{"formula": "Cr₂OSI₂", "sg": "Pmm2, no. 25", "case": "at 1 GPa", "xc": "DFT (LDA)", "magnetic moment [μB/atom]": 1.00}